First-principles data

## In₄BAs₅ (space group I-4)
r2SCAN results
theoretical VBM–CBM gap: 0.5 eV

## Ti₃ReNi₂ (space group P4/mmm)
r2SCAN+rVV10 results
cell volume per atom: 14 Å3/atom